DFT results

Formula  Case  Method  Remark  E_TS − E_IS, with the adsorbed state as initial state (IS) [eV]  E_TS relative to the separated reactants [eV]
bare W(110) surface  reaction AlMe2(OiPr) → AlC4H10O* + CH3* (AlMe2(OiPr) = isopropoxodimethylaluminium), in-plane cell area 1.13 nm²  optB88-vdW//r²SCAN+rVV10  r2SCAN+rVV10 missed its lab check on barriers; an unconfirmed saddle  0.04  -2.54